We ran DFT (r2SCAN) on ZnGeO3 (Pnma) and found that its compliance coefficient S11 (0 K) is 3.06 1/TPa, its compliance coefficient S22 (0 K) is 3.45 1/TPa, its compliance coefficient S33 (0 K) is 3.24 1/TPa, its compliance coefficient S12 (0 K) is -0.93 1/TPa, its compliance coefficient S13 (0 K) is -0.92 1/TPa and its compliance coefficient S23 (0 K) is -0.79 1/TPa.